First-principles data

Pt3Cu4Au in I4/mmm | DFT (r2SCAN) | energy of formation -0.15 eV per atom
Sc6Te2W in P-62m | DFT (r2SCAN) | states at the Fermi level 0.83 per eV per atom